DFT results

- barium ruthenate (BaRuO3) [Cmmm, #65], cell parameters taken from SrRuO3: PBEsol average nearest-neighbor distance 2.108 angstrom, mean bond length between the Ba site and its 5 nearest neighbours 2.751 angstrom
- WRu2Co [P4/mmm, #123], cell parameters taken from TaRu2Co: PBEsol average nearest-neighbor distance 2.667 angstrom, mean bond length between the W site and its 12 nearest neighbours 2.669 angstrom
- MoReS4, nanosheet, -1.5% in-plane biaxial strain: PBEsol average nearest-neighbor distance 2.374 angstrom, thickness between the outermost atoms 3.340 angstrom, min. S–1NN distance 2.361 angstrom, longest S–X distance (X = first-shell neighbor) 2.430 angstrom
- thallium metavanadate (TlVO3) [R3m, #160], cell parameters taken from TlNiO3: PBE average nearest-neighbor distance 2.065 angstrom, mean bond length between the V site and its 6 nearest neighbours 1.910 angstrom